Computed values

LDA predicts that the (100) ordered Cd0.5Hg0.5S surface (space group No. 115) (6.2 Å film) has an EA of 4.64 eV.
r2SCAN gives the (11-20) Ge3C surface (space group No. 166) (3.6 Å film) an ionization potential of 4.59 eV.